[HSE06] beta-silicon nitride, potassium substituting for silicon (K_Si) (remark: this charge state isn't settled): d_min(K–N), q = -2 = 2.43 Å, magnitude of the K displacement from its lattice site for defect charge -2 = 2.31 Å, d_min(K–N), q = -3 = 2.40 Å, magnitude of the K displacement from its lattice site for defect charge -3 = 2.32 Å